r2SCAN, on the structure from r2SCAN+rVV10, of the electrons alone, at long wavelengths gives lithium indium oxide (LiInO2) (space group R-3m) a refractive index in r2SCAN of 1.947 and a birefringence in r2SCAN of 0.173.